First-principles data

1. Mg2La3Au3Sn [Amm2], Ga substituting for Mg, 1 in 8: r²SCAN substitution energy -0.13 eV
2. monoclinic Pt$_2$Pd$_2$Sn [#12], (100) surface plane, 9.4 Å slab: r²SCAN mean NN distance 2.713 Å, slab thickness between the outermost nuclei 8.427 Å, closest atom–atom distance 2.692 Å
3. Ti$_2$GaC MAX phase [#194]: PBEsol+DMFT largest long-lived d-shell local moment in the paramagnetic state 0.090 Bohr magnetons, max. instantaneous d moment 1.550 Bohr magnetons
4. orthorhombic Sr$_2$Zn$_3$O$_5$ [#71], (010) surface plane, 6.3 Å slab: LDA (remark: doubtful: it includes the strain energy of another functional's geometry) surface energy per unit area 1.23 J/m^2
5. hexagonal Ca$_2$Pd$_6$Sb$_3$ [#189], (10$\bar{1}$0) surface plane, 6.6 Å slab: v2-sregTM electronic DOS in a window of about ±0.2 eV centered on the Fermi energy 0.701 states/eV per atom
6. rhombohedral YPt$_4$Ga$_2$Al [#166], zinc atom occupying a platinum lattice site (Zn$_{\mathrm{Pt}}$) (4-fold site), 1 out of 16: GGA-PBEsol substitution energy 1.56 eV
7. Cs2PdHgBr6 [I4/mmm], S substituting for Br (next to 1 Pd), 1 in 24: WC total magnetization of the cell 1 Bohr magnetons, max. atomic spin moment m$_s$ 0.758 Bohr magnetons
8. orthorhombic BaAu$_2$VSe$_4$ [#23], (010) surface plane, 7.8 Å slab: BEEF-vdW ionization potential 5.14 eV
9. CaZnGe [P-62m], (10-10) surface, 11.9 Å film: SevenNet-l3i5 (machine-learned potential) surface energy per unit area 0.77 J/m^2
10. tetragonal HfPd$_{12}$In$_3$ [#123], lithium atom occupying a palladium lattice site (Li$_{\mathrm{Pd}}$) (site 2 of 5), 1 out of 24: r²SCAN substitution energy -0.53 eV
11. tetragonal TaNi$_8$ [#139], gold atom occupying a nickel lattice site (Au$_{\mathrm{Ni}}$) (next to 11 Ni and 1 Ta), 1 out of 24: GGA-PBEsol substitution energy 0.41 eV
12. monoclinic La$_4$BiAs$_2$Se [#10], manganese atom occupying a bismuth lattice site (Mn$_{\mathrm{Bi}}$), 1 out of 4: MACE-MPA-0 (machine-learned potential) substitution energy 4.04 eV
13. rhombohedral K$_4$CdBi$_2$ [#166], (11$\bar{2}$0) surface plane, 9.1 Å slab: GGA-PBEsol E$_{vac}$ − E$_{CBM}$ 2.91 eV
14. Zr3NbTe8 [R-3m], Ta substituting for Nb, 1 in 4: HSE06+D3(BJ) electronic DOS in a window of about ±0.4 eV centered on the Fermi energy 0.339 states/eV per atom
15. LaZnGa3 [P21/m], (001) surface, 22.8 Å film: HISS theoretical E$_{gap}$ 0.00 eV
16. BaSrB2F10 [Imm2]: GGA-PBEsol V/N 13.0 A^3/atom